crystal, space group, method, result
La₂Ir₂Ge₂C, C2/m, r2SCAN, modulus of the germanium nuclear quadrupole coupling e²Qq/h 47.0 MHz; frequency of the uppermost Ge NQR line 7.62 MHz; electric field gradient Vzz at C -3.38 ×10²¹ V/m²; EFG asymmetry (C) 0.00
KAgBiCl₆, C2, r²SCAN+rVV10, electron DOS effective mass 6.2 m_e; conduction band effective density of states Nc at room temperature 3.8e+20 per cm³; ΔE to next CB (same spin) 3.43 eV; hole effective mass 16 m_e; hole DOS mass mdh 11 m_e; effective density of states for holes at room temperature 9.1e+20 per cm³
Sr₃Pd₄Si₄, Immm, r2SCAN, average partial charge on strontium by Bader partitioning 1.40 e; average partial charge on palladium by Bader partitioning -0.93 e; average partial charge on silicon by Bader partitioning -0.13 e
Mg₂AgAu₂, P4/mbm, r2SCAN, ε′(633 nm) -23; dielectric loss factor ε″ at 633 nm wavelength 11